First-principles data

When GaAlSe3 (Pnma) is calculated with r2SCAN+rVV10, the magnetic moment is 0.00 μB per atom.
When LuCuO2 (R-3m) is calculated with r2SCAN+U, the shear modulus is 39 GPa and the Young's modulus is 108 GPa.